Computed values

HSEsol predicts that Tl2BiAsCl8 [#71] (remark: doubtful: it includes the strain energy of another functional's geometry) has a mixing enthalpy with respect to Cmmm TlBiCl4 and Cmmm TlAsCl4 of -0.493 meV/atom.